First-principles data

Within r²SCAN, Sc2Zr4Ir3Al (space group P4/mbm) is found to have a cell volume per atom of 20.0 Å³/atom.
Within HSE, SnMgBaS4 (space group I-4, No. 82) is found to have a calculated band gap of 3.82 eV.